DFT results

Q: What does rev-vdW-DF2 give for Si3H8 on Co/Si-terminated CoSi(100) with 8.5 preadsorbed Cl atoms/nm² (slab area 1.17 × 10⁻¹⁴ cm² per cell) (remark: the surface itself rearranges; it may split as it lands)?
A: The longest Si-H bond length within the adsorbate is 1.50 Å and the Si-Si bond length within the adsorbate is 2.35 Å.

Q: What does rev-vdW-DF2 give for SiH3N(CH3)2 adsorbed on Co-precovered (5.4 nm⁻²) Si-terminated CoSi2(111) (slab area 1.12 × 10⁻¹⁴ cm² per cell) (remark: an adsorbed state may be short-lived; it may split as it lands)?
A: The longest Si-H bond length within the adsorbate is 1.89 Å.